At the HSE06 ΔSCF on r²SCAN+rVV10 geometries level, a surface N atom (bonded to 3 Si; 2.0 Å below the adsorbate-free surface's top heavy atom; N-Si 1.75 to 1.77 Å) beside intact adsorbed Hf(NMe2)4 on clean β-Si$_{3}$N$_{4}$(10$\bar{1}$0) slab (θ = 0.76 nm⁻²) (remark: its lab check passed, but had no case like this; at best metastable, as a reacted form is lower; a bond of the surface opens) shows a core-level N 1s binding energy (from the vacuum level of the adsorbate-free surface, calibrated to one measured line) of 403.38 eV and a core-level N 1s binding-energy shift (relative to the substrate's own line) of -0.20 eV. According to HSE06 ΔSCF on r²SCAN+rVV10 geometries, an N atom (in C2CoNO3; bonded to O and Co) of the adsorbed product of the step Co(CO)3(NO) → Co(CO)2(NO)* + CO on ($\bar{1}$11)-oriented monoclinic HfO$_{2}$ after surface hydroxylation (2.3 × 10¹⁴ terminal and 2.3 × 10¹⁴ bridging OH groups/cm²) (θ = 0.76 nm⁻²) (remark: its lab check passed, but had no case like this; the product may have lower forms; less sure, as electrons probably drifted into a level that the hole pulls down) has a core-level N 1s binding energy (from the vacuum level of the adsorbate-free surface, calibrated to one measured line) of 406.80 eV.